Within DFT-r2SCAN, Ag incorporated on the Ti sublattice ($\mathrm{Ag_{Ti}}$) in B1 CTi (1 in 16) is found to have an electronic density of states near the Fermi level (within about 0.4 eV) of 0.183 states/eV per atom.

Within DFT-HSE06, a neutral Ni-site vacancy ($\mathrm{V_{Ni}}$) (site 1 of 2) in InNi$_6$Sb [P-6m2, no. 187] (24-atom cell) is found to have an electronic density of states near the Fermi level (within about 0.4 eV) of 0.462 states/eV per atom.

Within DFT-HSE06, CuInNi$_4$ [F-43m, no. 216] (remark: not the ground state; doubtful) is found to have an electronic density of states near the Fermi level (within about 0.4 eV) of 0.609 states/eV per atom.

PtRu [P-6m2, no. 187] was studied in DFT-PBEsol, where its electronic density of states near the Fermi level (within about 0.4 eV) equals 1.354 states/eV per atom.

A neutral Au-site vacancy ($\mathrm{V_{Au}}$) in AuBaCu [P-6m2, no. 187] (24-atom cell) was studied in DFT-PBEsol (remark: doubtful), where its electronic density of states near the Fermi level (within about 0.4 eV) equals 0.445 states/eV per atom.

Within DFT-PBEsol, Ge$_3$Sn$_4$ [P1, no. 1] is found to have an electronic density of states near the Fermi level (within about 0.4 eV) of 0.119 states/eV per atom.

Within r2SCAN+SOC, a neutral Sr-on-Rh antisite defect ($\mathrm{Sr_{Rh}}$) in Ga$_2$NiRhSr [I-4m2, no. 119] (25-atom cell) is found to have an electronic density of states near the Fermi level (within about 0.4 eV) of 0.529 states/eV per atom.

Ti4MnCo [P2/m] was studied in DFT-HSE06, where its electronic density of states near the Fermi level (within about 0.4 eV) equals 0.697 states/eV per atom.

Vanadium incorporated on the Fe sublattice (site 1 of 2) in Fe$_3$O$_4$ [Cmcm, no. 63] (1 in 18) was studied in DFT-r2SCAN (remark: not the ground state), where its electronic density of states near the Fermi level (within about 0.4 eV) equals 0.323 states/eV per atom, its net magnetic moment of the simulation cell (spin only) equals 80.89 μB and its maximum spin magnetic moment on a single atom equals 3.976 μB.

Within DFT-r2SCAN, Al$_2$Pd [Fm-3m, no. 225] (remark: doubtful) is found to have an electronic density of states near the Fermi level (within about 0.4 eV) of 0.330 states/eV per atom.

Pt incorporated on the Au sublattice ($\mathrm{Pt_{Au}}$) in AgAuRhY [Pmmm, no. 47] (1 in 8) was studied in DFT-HSE06 (remark: doubtful), where its electronic density of states near the Fermi level (within about 0.4 eV) equals 0.099 states/eV per atom.

Al$_3$Ba$_2$In$_5$ [C222, no. 21] was studied in r2SCAN+SOC, where its electronic density of states near the Fermi level (within about 0.4 eV) equals 0.258 states/eV per atom.

CuHf$_4$Ir$_3$ [I4/mmm, no. 139] was studied in SOGGA, where its electronic density of states near the Fermi level (within about 0.4 eV) equals 0.609 states/eV per atom.

Within DFT-PBEsol, a neutral Ru-site vacancy ($\mathrm{V_{Ru}}$) in LaRu$_2$Si$_2$Sr [P4mm, no. 99] (24-atom cell) is found to have an electronic density of states near the Fermi level (within about 0.4 eV) of 0.668 states/eV per atom.

Within DFT-HSE06, Cu incorporated on the Ni sublattice ($\mathrm{Cu_{Ni}}$) in AlLa$_5$Ni$_2$ [Fmmm, no. 69] (1 in 8) is found to have an electronic density of states near the Fermi level (within about 0.4 eV) of 0.828 states/eV per atom.

Cd substituting for Au (site 1 of 3) in Ba4SrAu5 [P4/mmm] (20% Cd) was studied in DFT-r2SCAN, where its electronic density of states near the Fermi level (within about 0.4 eV) equals 0.735 states/eV per atom.